Simulation summary

| Compound | Space group | Case | Functional | Result | observed |
|---|---|---|---|---|---|
| tetragonal CaCu₄Zn₈ | I4/mmm | - | DFT (r2SCAN) | G-modulus 33 GPa; Young's modulus E 88 GPa | - |
| tetragonal RuScSn | I4/mmm | - | DFT (r2SCAN) | average volume per atom 20.4 Å3/atom | - |
| Hf2CdN | P63/mmc | - | DFT (r2SCAN) | ρ 11.97 g/cm3; cohesive energy 5.66 eV/atom; N(E_F) 0.333 per eV per atom | - |
| trigonal Hf₃Se₅ | P31m | - | r²SCAN+rVV10 | G-modulus 17 GPa; Young's modulus E 44 GPa | - |
| hexagonal InIrSm | P-62m | - | DFT (r2SCAN) | ρ 11.56 g/cm3; energy above the convex hull of competing phases -8 meV per atom; N(E_F) 0.70 per eV per atom | - |
| monoclinic FeS₆Ta₂ | Cm | - | r²SCAN+rVV10 | average volume per atom 18.4 Å3/atom | - |
| orthorhombic HfO₄Sn | Cmmm | - | HSE06 (on a learned potential's structures, which DFT didn't relax again where its forces were small, with any size correction from that potential's own relaxations, and in HSE06's lattice) | lowest barrier to long-range interstitial Cu migration with the HSE06 hybrid functional 0.123 eV | - |
| orthorhombic Ca₃O₇Sn₂ | Cmc2₁ | - | DFT (r2SCAN) | static relative permittivity 13.5 | - |
| zavaritskite (BiOF) | P4/nmm | - | hybrid DFT (HSE06) | computed direct band gap 4.51 eV | band gap 3.6 eV (matlockite (PbFCl) type) |
| Li10SiP2S12 | P1 | - | hybrid DFT (HSE06) | computed bandgap energy 3.80 eV | - |
| monoclinic S₃Sc₆Se₂ | C2/m | - | DFT (r2SCAN) | ΔE_f -1.80 eV/atom | - |
| triclinic Bi₃O₃₆RuTa₁₂ | P1 | - | hybrid DFT (HSE06) | computed bandgap energy 2.67 eV | - |
| triclinic Bi₄Sb₂Zn₃ | P-1 | - | r²SCAN+rVV10 | ρ 8.55 g/cm3; energy above the convex hull of competing phases 143 meV per atom; cohesive energy 2.20 eV/atom; N(E_F) 0.28 per eV per atom | - |
| orthorhombic GaPd₂Y | Pnma | (100)-oriented surface | DFT (r2SCAN) | surface energy 1.43 J m-2 | - |
| orthorhombic CuGe₂Y₃ | Pnma | - | r²SCAN+rVV10 | compression modulus 81 GPa | - |
| Cu2MoO5 | C2/m | - | r²SCAN+U | ΔE_f -1.34 eV/atom | - |